Calculated properties

| Compound | Space group | Functional | Result |
|---|---|---|---|
| NaGaP2Se6 | P-31c | r2SCAN+rVV10 | mh (∥ ab) 2.5 m₀; hole effective mass along the c axis 11 m₀ |
| Y2PoO2 | I4/mmm | r2SCAN | mh (∥ ab) 0.25 m₀; hole effective mass along the c axis 8.3 m₀ |
| Ce2US5 | Pnma | r2SCAN | hole effective mass along b 4.8 m₀; hole effective mass along the c axis 16 m₀ |
| CsSrCdBr5 | C2/c | r2SCAN+rVV10 | m* of holes at 17° from the normal to (001) 2.7 m₀; hole effective mass along b 5.5 m₀; hole band mass in a direction inclined at 17° to [100] 8.1 m₀ |
| LiCeAgSe3 | P21/m | r2SCAN | mh* along [101] 0.22 m₀; hole effective mass along b 0.80 m₀; effective hole mass 13° away from the [10−1] direction 1.5 m₀ |
| CoMn(PO4)2 | P21/m | r2SCAN+U | hole effective mass along b 0.60 m₀; mh* along a 3.5 m₀ |
| K2Ca3F8 | C2/m | r2SCAN | hole effective mass along b 11 m₀ |
| Nb2P4O15 | P21 | r2SCAN | hole band mass in a direction inclined at 7° to [100] 21 m₀; hole effective mass along b 27 m₀ |
| BiCuNiS3 | P212121 | r2SCAN | hole effective mass along b 0.86 m₀; hole effective mass along the c axis 1.7 m₀; mh* along a 3.3 m₀ |
| Y2TeS2 | P-3m1 | r2SCAN+rVV10 | mh (∥ ab) 0.56 m₀; hole effective mass along the c axis 0.40 m₀ |
| CsTl3Br4 | Cmmm | r2SCAN+rVV10 | hole effective mass along the c axis 0.52 m₀; hole effective mass along b 0.52 m₀; mh* along a 0.53 m₀ |
| Yb3O4Br | Cmcm | r2SCAN | mh* along a 2.8 m₀; hole effective mass along the c axis 4.2 m₀; hole effective mass along b 9.1 m₀ |
| CsGd(SO4)2 (cesium gadolinium sulfate) | P-3 | r2SCAN | mh (∥ ab) 10 m₀; hole effective mass along the c axis 17 m₀ |
| TlAgRuF6 | C2 | r2SCAN | mh* along a 4.4 m₀ |
| ErMoB4 | Pbam | r2SCAN | hole effective mass along the c axis 0.21 m₀; mh* along a 0.78 m₀; hole effective mass along b 2.6 m₀ |
| Pd(AsF6)2 | P-1 | r2SCAN+rVV10 | hole effective mass at 19° from the normal to the ac plane 7.0 m₀; hole band mass in a direction inclined at 7° to [100] 26 m₀ |
| TlSc5S8 | C2/m | r2SCAN | hole effective mass along b 0.45 m₀; hole effective mass along a* 0.69 m₀; hole effective mass along the c axis 2.3 m₀ |
| HgZnTe2 | I-42d | r2SCAN+rVV10 | mh (∥ ab) 0.49 m₀; hole effective mass along the c axis 0.49 m₀ |
| CuMg30ZnO32 | P4/mmm | r2SCAN | hole effective mass along the c axis 21 m₀ |
| Sr3P2 (strontium phosphide) | I-42d | r2SCAN+rVV10 | mh (∥ ab) 0.72 m₀; hole effective mass along the c axis 2.5 m₀ |
| Cu2FeCrO4 | P-3m1 | r2SCAN+U | mh (∥ ab) 1.7 m₀; hole effective mass along the c axis 5.5 m₀ |
| K2ReI2Br4 | C2/m | r2SCAN+rVV10 | hole effective mass along b 1.5 m₀; effective hole mass along a direction tilted 2° from the c axis 1.9 m₀; hole effective mass at 2 degrees from the direction perpendicular to the bc plane 10 m₀ |
| Li2AtBr | P3m1 | r2SCAN+rVV10 | mh (∥ ab) 0.89 m₀; hole effective mass along the c axis 48 m₀ |
| ScOF (scandium oxyfluoride) | Pbca | r2SCAN | mh* along a 0.96 m₀; hole effective mass along the c axis 8.3 m₀; hole effective mass along b 11 m₀ |